Simulation summary

Within AM05, the Al-Ta-Nb-W compound AlTaNbW₅ (Pm, monoclinic) (remark: doubtful: it includes the strain energy of another functional's geometry) is found to have an AlTa₂W₅–AlNb₂W₅ mixing energy (Pm endmembers as reference) of 1.475 meV atom⁻¹.